Computed values

compound  space group  case  theory  remark  result
Pd3 Rh2  #166  -  PET-OMat-S (machine-learned potential)  without LO-TO splitting  highest-frequency Γ mode without LO–TO splitting 231 1/cm
Ba2 O6 Se1 Zn1  #225  -  r2SCAN  -  cell volume per atom 12.7 A^3/atom
Ag2 Cd6 Sr1 Zn2  #38  -  PET-OMat-S (machine-learned potential)  -  cell volume per atom 22.7 A^3/atom
Zr2N  P-3m1  (10-10) surface, 11.3 Å film  LDA  doubtful: it includes the strain energy of another functional's geometry  surface energy σ 2.66 J/m²
PbClBr  Pnma  In substituting for Pb, 1 in 8  LDA  doubtful: it includes the strain energy of another functional's geometry  energy of substitution 1.46 eV
La1 Rh1 Sc1 Si2  #119  -  HISS  -  calculated bandgap energy 0.00 eV
Al2InGa3As2Sb4  C2  -  r2SCAN  -  mean density of states in a window of roughly ±0.4 eV centred on E_F 0.354 states/eV per atom
(11-20) Mn1 O6 Pb1 Te1 surface  #149  10.2 Å film  r2SCAN  not the ground state  surface energy σ 1.13 J/m²